Computed values

transition-state theory on HSE06-D3(BJ)//r²SCAN+rVV10 gives bis(ethylcyclopentadienyl)ruthenium adsorbed on a full inhibitor layer of (diethylamino)trimethylsilane (bound by SiMe3(NEt2) + H* → SiC3H9* + C4H11N; 0.7 per nm²) on model SiOCH: methylated a-SiO2, 2.8 Si-CH3 nm⁻², 1.4 OH nm⁻² (1.45 nm² supercell) (remark: not checked against measurements; one patch of a glass that a learned potential made; the slab may have a lower form; with estimated vibrations) an Arrhenius Ea for molecular desorption at 250 °C of 0.79 eV, a log10(k_des/s⁻¹) for molecular desorption at 150 °C of 8.8, a log10(k_des/s⁻¹) for molecular desorption at 250 °C of 10.6 and a log10(k_des/s⁻¹) for molecular desorption at 350 °C of 11.8.
harmonic transition-state theory on rev-vdW-DF2 predicts that the reaction AlBr2I* → AlBrI* + Br* on Al/Sc-terminated Al3Sc(111) (remark: this method missed its lab check on barriers) has a base-10 logarithm of the forward reaction rate constant in s⁻¹ at 200 °C of 10.2, a base-10 logarithm of the forward reaction rate constant in s⁻¹ at 300 °C of 10.6, a base-10 logarithm of the forward reaction rate constant in s⁻¹ at 400 °C of 10.9, a base-10 logarithm of the per-site reverse rate constant in s⁻¹ at 300 °C and unit coverages of 9.7 and a log10 of the fraction of gas-phase collisions with the surface that lead to reaction at 300 °C of 0.0.
rev-vdW-DF2 predicts that the reaction Mo(C6H6)2* + O* → Mo(C6H6)* + cyclo[CH(O)CHCHCHCHCH]* on Mo(110) precovered with 9.1 O per nm² (1.75 nm² cell) (remark: the barrier may be far too high, as the path may not begin at the reactant's lowest pose; a lower path, on which other bonds change too, may exist; DFT didn't follow the whole path) has a TS Mo···C distance (bond cleavage) of 2.12 Å, a r(C···O) of the newly forming bond in the transition structure of 2.63 Å, an abs(ν_imag) at the TS, rigid slab of 38 cm^-1, a Bader charge on the adsorbate in the transition state (net) of -1.34 e and a ΔZPE‡ (forward) of -0.01 eV.
r²SCAN ΔSCF predicts that an In atom (with a share of the trapped electrons; neighbours O at 2.02, 2.11, 2.12 and 2.19 Å; nearest metal Zn at 2.96 Å; 2.21 Å from the defect) at an O vacancy holding one H (charge -1; as H on metal; the missing O was bonded to 3 In and 1 Ga; nearest metals Ga at 1.6 Å, In at 2.2 Å, In at 2.4 Å, In at 2.5 Å and Ga at 3.4 Å) in amorphous In-Ga-Zn oxide (In:Ga:Zn = 2:1:2) (remark: not checked against measurements; a learned potential made the glass; the structure isn't a minimum in HSE06; it may ionize in a larger cell; metals trap two of the electrons, and in HSE06 such forms are almost never as stable as charge +1; without the cell's charged background, about 0.2 eV higher per unit of positive charge) has an In 3d BE shift vs. mean In BE of the defect-free film of -0.21 eV.
optB88-vdW//r²SCAN+rVV10 predicts that an inhibitor layer of 1-octanethiol (bound by OctSH → C8H17S* + ½ H2) on bare TiN(100) (1.78 nm² cell) (remark: r2SCAN+rVV10 missed its lab check on layers' densities and losses; the layer may not be full) has a saturation density of molecules, until sites are exhausted or further molecules bind over 1.0 eV more weakly than the first of 5.6 molecules per nm².
PBEsol on r²SCAN geometries predicts that a W vacancy (in the electrode's outer plane; nearest its centre are O at 2.0 Å, W at 2.6 Å and W at 2.6 Å) in a stack of monoclinic HfO2(010) between W(110) electrodes with 5.6 more O per nm² (remark: atoms' shifts narrowly missed their lab check; one small model of the interface) has an initial-state O 1s core-electron binding energy shift (ΔCEBE) induced by the defect on one atom lying 3.3 Å from its centre, the lower in value of 2 classes at that radius of 0.23 eV, a defect-induced ΔEB(O 1s) (initial state, one atom 3.3 Å from the defect center, higher of 2 distinct values there) of 0.31 eV, a change in initial-state O 1s binding energy caused by the defect at one atom 3.4 Å from its centre of 0.15 eV and a change in initial-state Hf 4f binding energy caused by the defect at one atom 3.8 Å from its centre of 0.00 eV.
optB88-vdW//rev-vdW-DF2 predicts that the CH2C(CH2)CHO adsorbate on Ru(10-11) (remark: the same calculation in rev-vdW-DF2 missed its lab check) has an energy of formation from CH4(g), H2O(g) and H2(g) of 2.58 eV.
ωB97M-V//PBE0-D3(BJ) predicts that the gas-phase reaction Co(acac)(cod) + H2 → CoH(cod) + Hacac (acac: acetylacetonato, cod: 1,5-cyclooctadiene) (remark: not checked against measurements; the saddle lies below the separated products; a ground state's spin is unsure; oxidative addition wasn't searched) has a one-step barrier height in enthalpy at 298 K with respect to the free reactants of 112.5 kJ mol⁻¹, a GTS − ΣG(separated reactants) at 298 K and 1 bar, one step of 148 kJ mol⁻¹, a GTS − ΣG(separated reactants) at 500 K and 1 bar, one step of 173 kJ mol⁻¹ and a GTS − ΣG(separated reactants) at 700 K and 1 bar, one step of 200 kJ mol⁻¹.
RPBE//rev-vdW-DF2 gives B1 TiC (remark: not checked against measurements) a formation enthalpy at 298 K including harmonic vibrational contributions of -0.824 eV per atom.
HSE06-D3(BJ)//r²SCAN+rVV10 gives the reaction Zn(CH3)2(g) + H* → ZnCH3* + CH4(g) (exchange with a surface group; the molecule's C atom bonds to the surface group's H atom, and the rest of the molecule stays on the surface) at a surface P atom on H-covered In0.5Ga0.5P(001), 2×2 reconstructed (a single H on every dimer, surface cell of 1.28 nm²) (remark: not checked against measurements; one random arrangement of the alloy) an E_ads before reaction (negative = bound) of -0.71 eV, a reaction energy from separated reactants to separated products of -1.29 eV, a reaction energy from separated reactants to adsorbed products, before desorption of -1.43 eV and a desorption energy of the gas-phase product of 0.14 eV.
DFT-HSE06 gives oxygen vacancy in amorphous indium–gallium oxide (In:Ga atomic ratio 3:1) (180-atom model no. 8) (remark: a learned potential made the glass; not checked against measurements; the RPA puts such levels lower in energy; corrected for the glass's own relaxation) an Ec − E(+2/0), lowest-energy site for each charge state of -0.61 eV.
DFT-r2SCAN gives the Ni adatom on Si-terminated fluorite NiSi2(111) (most stable bulk-truncated termination) (remark: this method missed its lab check on pure metals' adatoms; which defect holds an off-stoichiometry is unsure; a lower path may exist; this ideal face wouldn't be stable in equilibrium) an Ea of diffusion, formation energy included, stoichiometric crystal at 300 °C of 3.12 eV.
DFT-r2SCAN gives H interstitial close to the Si(110)/SiO2 interface (5.2 Å deep in the amorphous SiO2 measured from interface #2, number of bonds: 1 to O for charge +1 e, 1 to Si for charge -1 e) (remark: one site in one model; one charge is only metastable; its depth differs with its charge; the same calculation in HSE06 missed its lab check) a (+1/-1) charge transition level above the Si VBM of 0.95 eV.
RPBE-D3//r²SCAN+rVV10 gives WF6 on the fluorinated rutile SnO2(110) surface carrying 4.7 terminal and 4.7 bridging F atoms per nm² (molecular adsorption, coverage 0.78 nm⁻²) (remark: not checked against measurements; depends on the slab's thickness) an adsorption energy, negative when adsorption is favourable of -0.28 eV.
r²SCAN+rVV10 gives an individual Ta atom on an uncovered AlN(10-10) substrate a dTS(ad–N), shortest, lowest-barrier hop of 1.81 Å, an adatom height at the transition state of the easiest hop, relative to the clean surface's outermost atom of 1.72 Å, a Bader partial charge at the lowest-barrier hop's transition state of 0.29 e and an adatom spin moment magnitude (Hirshfeld) at the lowest-barrier hopping saddle point of 2.12 Bohr magnetons.
TASK gives a missing Si atom near the interface of SiO2 on the polar faces of 4H-SiC (0.7 Å into the 4H-SiC from interface 1, the Si face, (0001), of 4H-SiC against SiO2, at a site bonded to 3 C + 1 O) (remark: one site in one model; the defect moves or rebonds away from this site; includes a wider rearrangement of the stack; not converged with the cell's size; the same calculation in HSE06 missed its lab check) an Et − Ev (0/-2), 4H-SiC of 1.53 eV.
DFT-r2SCAN predicts that an O vacancy near the interface of amorphous Al2O3 on the (001) surface of bixbyite In2O3 (1.9 Å into the amorphous Al2O3 from interface 1, total charge +2, reaction: H in the O vacancy + H on a nearby anion → the vacancy + H2) (remark: one path at one site in one model; only H's modes are counted; not checked against measurements) has a change in forward barrier height due to zero-point energy, for hydrogen of -0.138 eV, a zero-point energy contribution to the forward reaction barrier for deuterium of -0.098 eV, a ZPE correction to the reverse activation energy (H) of -0.052 eV, a ZPVE correction to the reverse reaction barrier with D of -0.037 eV, a ΔE_ZPE (reaction, H) of -0.086 eV and a zero-point energy correction to the reaction energy, with deuterium of -0.061 eV.
r²SCAN+rVV10 gives a loss peak (mostly the scissor of NH2 bonded to Si) in the infrared difference spectrum (after less before, reacting groups only, field normal to the surface, 20 cm-1 line width) of the step N-H* + SiMe3(NMe2) → N-SiMe2(NMe2)* + CH4 on β-Si3N4(0001) surface terminated with 6.0 NH2 and 6.0 NH per nm² (cell area 1.5 nm²) (remark: such values missed their lab check in r2SCAN+rVV10; the product may have lower forms) a harmonic frequency of 1534 cm^-1.
PBEsol ΔSCF on r²SCAN+rVV10 geometries gives a surface Si atom (bonded to 3 Si, and to Sn of the adsorbate; level with the adsorbate-free surface's top heavy atom) beside the adsorbed product of the step Si-H* + Sn(NMe2)4 → Si-Sn(NMe2)3* + HNMe2 on H/Si(100)-(2×1) (1 ML, one H per dimer atom) (adsorbed at a surface density of 0.85 × 10¹⁴ per cm²) (remark: its lab check passed, but had no case like this; the product may have lower forms) a Si 2p3/2 BE (vs. E_vac of the adsorbate-free surface, one-point calibration to experiment) of 104.13 eV and a silicon 2p3/2 core-electron binding energy shift (ΔCEBE) from the same level in the substrate of 0.14 eV.
RPBE//rev-vdW-DF2 predicts that the SiClCH3* → CH3* + SiCl* step on ruthenium/silicon-terminated CsCl-type RuSi(110) has an activation energy from the adsorbed reactant of 1.19 eV.
RPBE//r²SCAN+rVV10 gives the reaction N2H4(g) → N2H3* + H* (dissociative adsorption; N2H3 goes to the Ga adatom and H to the N rest atom) at an adatom and the nearest rest atom (bare Ga and bare N) on clean GaN(000-1)-(2×2) with Ga adatoms (1.05 nm² surface cell) (remark: r2SCAN+rVV10 missed its lab check on barriers) an activation barrier relative to the adsorbed state of 0.36 eV, a transition state energy with respect to the isolated reactants of -0.71 eV and a barrier for the reverse reaction of 1.54 eV.
scalar-relativistic MP2 predicts that an isolated pair of neutral O and S atoms (lowest electronic state found, head-on collision, by centre-of-mass energy) (remark: not checked against measurements) has a classical turning point at 1 eV of 1.141 Å, a classical turning point at 3 eV of 1.110 Å, a classical turning point at 10 eV of 1.032 Å, a classical turning point at 30 eV of 0.911 Å, a classical turning point at 100 eV of 0.735 Å and a classical turning point at 300 eV of 0.528 Å.
HSE06 on r²SCAN geometries predicts that an O atom (bonded to 2 In and 1 Ga; 2.86 Å from the defect) at interstitial H (charge +1; as a hydroxyl; nearest metals Ga at 2.6 Å, In at 2.6 Å, Ga at 2.7 Å, In at 2.8 Å and In at 3.0 Å) in amorphous InGaZnO_x (In/Ga/Zn molar ratio 2/3/1) (remark: such values missed their lab check; a learned potential made the glass) has a ¹⁷O NMR quadrupolar coupling parameter C_Q of 4.88 MHz.
r²SCAN+rVV10 predicts that substitutional silicon on the inner nitrogen sublattice of a free-standing MoSi2N4 monolayer (remark: the same atoms are lower as another defect; such values missed their lab check) has an acceptor ionization energy (0/-) of 0.46 eV, a transition level ε(0/-) measured down from the CBM of 1.44 eV and a vacuum-referenced (0/-1) charge transition level of -5.01 eV.